First-principles data

crystal; symmetry; system; theory; remark; result
a-SiO2 (1.4 free OH nm⁻²); -; "etch step (*O)SiF3 + HF(g) + NH3(g) → *OH + NH3(g) + SiF4(g) (HF breaking the last Si-O back bond, with NH3 as the proton's relay; once the site has reacted with 2 HF), at the Si that starts bonded to F at 1.56, F at 1.57, F at 1.58 and O at 1.59 Å, whose 1.59 Å bond breaks, 1.45 nm² cell"; RPBE//r²SCAN+rVV10; "r2SCAN+rVV10 missed its lab check on barriers; a barrierless path may exist; a higher saddle may lie on the way; one patch of a glass that a learned potential made; one site of one small amorphous model; the saddle covers only a later part of the step; the surface is metastable, as it has a lower form"; "activation barrier (from the start of the path) 0.35 eV; transition-state energy (relative to the separated reactants) -0.40 eV; overall barrier (largest rise from any state to a later one, desorption included) 0.40 eV"
fluorine substituting for oxygen at the 180-degree domain wall on (100) in tetragonal BaTiO3; -; with a and b clamped to SrTiO3, charge +1, defect at (0.5, 0.5, 0) of the non-polar parent's cell, one defect per 65 Å² of wall; r²SCAN on r²SCAN+rVV10 geometries; "not checked against measurements; the defect partly reverses its neighbours; uncorrected for its images' field, which can attract the wall"; "binding energy to the wall (positive if they attract) 0.031 eV; size of its energy difference between the two domains 0.000 eV"
an O vacancy with added F near the interface of amorphous La2O3 on amorphous SiO2; -; 0.5 Å into the amorphous La2O3 from interface 1; HSE06 hybrid DFT; one site in one model; "net spin moment (charge state 0) 1 μB; length of the F atom's shortest bond, to La (charge state 0) 2.393 Å; intrinsic atomic orbital (IAO) charge of the F atom (charge state 0) -0.49 e; largest Hirshfeld spin of one atom, on Si (charge state 0) 0.54 μB"
theta-Al2O3; -; diffusion of O-site N via O vacancies, path: the lowest for long-range travel along one line, charge -1; r2SCAN meta-GGA; "a rival form or path lies close; not checked against measurements"; "migration volume (positive if pressure raises the barrier) 2.2 Å³; slope of the migration barrier with tensile biaxial strain in the (001) plane -41 meV/%; slope of the migration barrier with tensile strain under uniaxial stress along [100] 59 meV/%"
clean Pt(111); -; ordered monolayer of the amine C4H11N (R-NH2 → RNH2*, R = butyl), 5 molecules per nm², 1 per cell; optB88-vdW on rev-vdW-DF2 geometries; "this kind of calculation missed its lab check; such changes were mostly too negative; noisy by about 0.05 eV"; change in work function on coating -3.64 eV
gas-phase dissociative ionization e⁻ + Cr(C2Me2)(CO)4 → Cr(C2Me2)(CO)3⁺ + CO + 2 e⁻; -; C2Me2: 2-butyne; r²SCAN-D4//ωB97X-D3(BJ); "not checked against measurements; a ground state's spin is unsure"; thermochemical threshold energy at 0 K 9.43 eV
cuprite (Cu2O); -; pair made of H in an interstitial position and substitutional Zn on the Cu site, charge 0, C1 but nearly Cs symmetry, local vibrational mode: the 3rd highest of 3, in a phonon gap; RPBE at r²SCAN's lattice; "its lab check passed, but had no case like this; the structure may be metastable in r2SCAN; may lie within the host's longitudinal optical band"; harmonic wavenumber 368 cm-1
interstitial H near the interface of amorphous Al2O3 on SnO(001); -; 4.9 Å into the amorphous Al2O3 from interface 2, bonded to 1 O at charge +1, bonded to 2 Al at charge -1, Fermi level at the VBM of SnO, against H2 molecules; HISS; "one site in one model; not checked against measurements"; "formation energy (charge +1) 0.53 eV; formation energy (charge 0) 2.37 eV"
third transition state in the aqueous oxidation of the Si-H bond of SiH2(OH)-H by peracetic acid; -; "3 further explicit waters, etchant at 1 mol/L, multistep oxidation; at this point: H-O forms, Si-H breaks, O-O breaks and 3 H transfers"; B3LYP-D4/C-PCM; -; "Si-H distance (bond to the leaving group) 1.588 Å; magnitude of the imaginary frequency 620 cm-1"
amorphous Ga-Zn-O with Ga:Zn = 1:2; -; "O atom (bonded to 1 Ga and 2 Zn; 3.74 Å from the defect) at interstitial H (charge +1; as a hydroxyl; nearest metals Zn at 2.4 Å, Zn at 2.4 Å, Zn at 2.4 Å, Ga at 2.6 Å and Zn at 2.8 Å)"; LAK on r²SCAN geometries; "such values missed their lab check; a learned potential made the glass; includes a lasting rearrangement of the glass"; quadrupole coupling C_Q of ¹⁷O 4.69 MHz
adsorbate-free In2O3(111) (bixbyite); -; ligand transfer O* + TaF5 → O-TaF4* + F*, which hands F to a top In atom (originally bonded to 5 O), 1.78 nm² cell; rev-vdW-DF2//r²SCAN+rVV10; "not checked against measurements; a higher saddle may lie on the way; the barrier may be largely the molecule's release from another site; the ligand ends on another atom"; "activation barrier (from the adsorbed state) 0.93 eV; transition-state energy (relative to the separated reactants) -1.29 eV; reverse barrier 0.28 eV; overall barrier (largest rise from any state to a later one) 0.93 eV"
Ta2C; P-3m1; substitutional Be on the C site, rich limits set by the pure elements or spontaneous vacancies, ignoring other compounds; PBEsol on r²SCAN geometries; not checked against measurements; "solution energy (Ta-rich, Be from bulk Be) 1.54 eV; solution energy (C-rich, Be from bulk Be) 3.54 eV"
SnF4(001); -; top Sn atom (originally bonded to 6 F) carrying 1 DME (DME = 1,2-dimethoxyethane), 1.65 nm² cell; r²SCAN+rVV10; -; "Bader charge of the Sn atom 2.83 e; total Bader charge of the ligands 0.22 e; outward displacement of the Sn atom 0.15 Å; length of the Sn atom's shortest bond to the surface 2.08 Å; number of the Sn atom's remaining bonds to the surface 5"
4H-SiC; -; substitutional Ge on the C site, 4H polytype, hexagonal (h) C site, charge +2, 2 unpaired electrons; PBEsol (partly with r²SCAN force constants) + T-matrix; "not checked against measurements; the defect's scattering is probably a little low; a charged defect's resonance can depend on the cell's size; leaves out scattering by the defect's spin or reorientation; rough, as its electronic state depends on the k-points; the force constants are rough; sensitive to a small gap between the defect's levels"; lowest resonant phonon-scattering frequency (sharp or broad, from the scattering phase shifts) 3.0 THz
reaction ZrCpCl3* + H* → ZrCpCl2* + HCl* on Si-terminated ZrSi2(021) (axes c < a < b); -; -; r²SCAN+rVV10//rev-vdW-DF2; "the same calculation in rev-vdW-DF2 missed its lab check; the barrier may be too low, as DFT didn't follow the whole path"; activation barrier from the separately adsorbed reactants 2.03 eV
2H-AlN; -; pair made of substitutional S on the N site and substitutional Ga on the Al site, in its lowest form at each charge; DD-r²SCAN; not checked against measurements; "relaxation volume (charge 0) 16.2 Å³; slope of the formation energy with tensile biaxial strain in the (001) plane (charge 0) -280 meV/%; slope of the formation energy with tensile strain under uniaxial stress along [100] (charge 0, minimum over orientations) -104 meV/%; slope of the formation energy with tensile strain under uniaxial stress along [100] (charge 0, maximum over orientations) -98 meV/%"
beta-Si3N4; P63/m; interstitial Ir, charge +2, spin 1/2, about Ci symmetry, nucleus: Ir with 6 N at 2.26 to 2.54 Å, part of the defect and with the most spin; PBEsol on HSE06 geometries; "transition-metal guests' couplings missed their lab check; much of the isotropic part may be the PAW potential's error; the PAW potential made test molecules' isotropic parts too large; the orbital term is left out, and may be large; the isotropic part lacks core polarization"; isotropic ¹⁹³Ir hyperfine coupling a 48.0 MHz
wurtzite GaN; -; pair made of substitutional Li on the Ga site and substitutional Ge on the Ga site, charge +1, spin 1, about C1 symmetry; r²SCAN on HSE06 geometries; -; "net spin on all the Ga atoms -0.05 electrons; net spin on all the Ge atoms 0.00 electrons; net spin on all the Li atoms 0.05 electrons; net spin on all the N atoms 2.00 electrons"
Ge on Si's site near the interface of pseudomorphic Si0.5Ge0.5 on Si(001); -; 3.4 Å into the Si from interface 1, at a site bonded to 4 Si; r2SCAN meta-GGA; "one site in one model; shallow levels aren't counted"; stable charge across the gap of Si0.5Ge0.5 0.00 e
amorphous InGaZnO_x (In/Ga/Zn molar ratio 3/1/1); -; "O atom (bonded to 1 In and 2 Ga; 3.64 Å from the defect) at interstitial H (charge -1; as a hydroxyl; nearest metals Ga at 2.4 Å, Ga at 2.4 Å, In at 3.0 Å, In at 3.0 Å and Zn at 3.3 Å)"; LAK on r²SCAN geometries; "such values missed their lab check; a learned potential made the glass; metals trap two of the electrons, and in HSE06 such forms are almost never as stable as charge +1; includes a lasting rearrangement of the glass"; quadrupole coupling C_Q of ¹⁷O 5.33 MHz
clean amorphous InGaZnO4 surface; -; "N atom (in C2H6N; bonded to 2 C, and to Ga and In of the surface) of the adsorbed product of the step Hf(NMe2)3* → Hf(NMe2)2* + NMe2* (earlier: Hf(NMe2)4 dissociates at its bond to NMe2), coverage 0.86 per nm²"; r²SCAN+rVV10; "one small patch, and a learned potential made the glass; the product may have lower forms"; "shortest bond length N-C 1.47 Å; longest bond length N-C 1.48 Å; bond length N-Ga (to the surface) 1.92 Å; bond length N-In (to the surface) 2.24 Å; height above the adsorbate-free surface's top heavy atom -0.8 Å"
wurtzite ZnO; P63mc; Mn on Zn's site, charge 0, spin 5/2, about C3v symmetry, nucleus: O with 3 Zn at 1.96 to 1.97 Å and 1 Mn at 2.03 Å, 2.03 Å from the atom with the most spin, mean of 3 alike; DD-PBE0 on HSE06 geometries; -; "isotropic ¹⁷O hyperfine coupling a -6.20 MHz; axial ¹⁷O hyperfine coupling b (A∥ = a + 2b) -0.59 MHz; quadrupole coupling eQVzz/h of ¹⁷O 1.39 MHz; net spin on the atom (in its Voronoi cell) 0.077 electrons"
amorphous InGaZnO_x (In/Ga/Zn molar ratio 10/1/1); -; "O atom (bonded to 3 In; to 4 In without the defect; 3.25 Å from the defect) at an O vacancy holding one H (charge -1; as H on metal; the missing O was bonded to 3 In; nearest metals In at 1.8 Å, In at 2.2 Å, In at 2.2 Å, In at 2.9 Å and In at 3.6 Å)"; LAK on r²SCAN geometries; "such values missed their lab check; a learned potential made the glass; it may ionize in a larger cell; metals trap two of the electrons, and in HSE06 such forms are almost never as stable as charge +1; the sign means little, as η is near 1"; quadrupole coupling C_Q of ¹⁷O -2.55 MHz
BAs; F-43m; in shear on (110) along [001], other stresses relaxed; RPBE; -; "true shear stress (at 1.4% shear strain) 1.97 GPa; true shear stress (at 3.5% shear strain) 4.93 GPa; true shear stress (at 7% shear strain) 9.79 GPa; true shear stress (at 10.5% shear strain) 14.5 GPa; true shear stress (at 14% shear strain) 18.9 GPa; true shear stress (at 17.5% shear strain) 22.8 GPa"
P21/c HfO2 with S substituting for 6.25% of the anions; -; stress-free, Hf32O60S4 cell; HSE06 hybrid DFT; not checked against measurements; "shortest edge of the pseudocubic cell 5.185 Å; middle edge of the pseudocubic cell 5.233 Å; longest edge of the pseudocubic cell 5.270 Å"
HF adsorbed on the Al/Cu-terminated (101) surface of θ-CuAl2; -; -; RPBE//rev-vdW-DF2; the same calculation in rev-vdW-DF2 missed its lab check on binding energies; "harmonic free energy of adsorption at 10 Pa (200 °C) 0.88 eV; harmonic free energy of adsorption at 10 Pa (300 °C) 1.07 eV; harmonic free energy of adsorption at 10 Pa (400 °C) 1.26 eV"
amorphous Ga-Zn-O with Ga:Zn = 5:1; -; "O atom (bonded to 3 Ga; 2.88 Å from the defect) at an O vacancy with one H 4.0 Å away (charge +1; as H on metal; the missing O was bonded to 3 Ga; the metals nearest to the vacant site are Ga at 1.7 Å, Ga at 2.1 Å, Ga at 2.4 Å, Ga at 3.0 Å and Ga at 3.4 Å)"; r2SCAN meta-GGA; "such values missed their lab check; a learned potential made the glass; includes a lasting rearrangement of the glass"; "quadrupole coupling C_Q of ¹⁷O 5.62 MHz; field-gradient asymmetry η 0.55"
Ge(100)-(2×1), with one SH and one H on each dimer, and every SH on the same side of the row; -; "band of the antisymmetric C-H stretch of CH3 bonded to N (the higher in wavenumber of 2 such; 3 modes per cell) at the reacting site after the step S-H* + Hf(NMe2)4 → S-Hf(NMe2)3* + HNMe2, 1.3 nm² cell"; DFT (PBEsol); the product may have lower forms; harmonic wavenumber (intensity-weighted mean) 3013 cm-1
reaction AlH3(N(CH3)3)* → AlH2(N(CH3)3)* + H* on Al-terminated Al3Ta(110) precovered with 7.2 Cl per nm²; -; 1.4 nm² cell; harmonic transition-state theory on r²SCAN+rVV10//rev-vdW-DF2; "the same calculation in rev-vdW-DF2 missed its lab check on clean surfaces' barriers; the surface itself rearranges; an adsorbed state may be short-lived; the layer has a lower arrangement that the search missed; may include a further rebuilding of the surface; may be too fast, as any rise to the separated fragments isn't counted"; "log10 of the forward rate constant in s⁻¹ (200 °C) 11.1; log10 of the forward rate constant in s⁻¹ (300 °C) 11.4; log10 of the forward rate constant in s⁻¹ (400 °C) 11.6"
near-interface V_O–H complex for SiO2 on polar-face 4H-SiC; -; 0.7 Å into the amorphous SiO2 from interface 2, the C face, (000-1), of 4H-SiC against SiO2; HISS; "one site in one model; not checked against measurements"; "binding energy (positive if bound) relative to a free H atom (charge +1 before and after) 4.39 eV; binding energy (positive if bound) relative to a free H atom (charge 0 before and after) 2.40 eV; binding energy (positive if bound) relative to a free H atom (charge -1 before and after) 3.69 eV; binding energy (positive if bound) relative to a free H atom (Fermi level at the VBM of 4H-SiC) 4.13 eV; binding energy (positive if bound) relative to a free H atom (Fermi level at mid-gap of 4H-SiC) 2.40 eV; binding energy (positive if bound) relative to a free H atom (Fermi level at the CBM of 4H-SiC) 2.94 eV"
tetragonal BaTiO3; -; P in an interstitial position; DD-RSH-CAM; "the perfect host is probably unstable at 0 K; a lower state may be missing; this method missed its lab check"; transition level below conduction band (+3/-1) 0.35 eV
restructured C54 TiSi2(001) with 5.1 F nm⁻² adsorbed on the initially bare surface; -; reaction F(g) → F(surface), 1.57 nm² cell; RPBE//r²SCAN+rVV10; "not checked against measurements; a rebuilt layer, which a real surface needn't reach"; mean reaction energy (from zero up to this coverage) -5.16 eV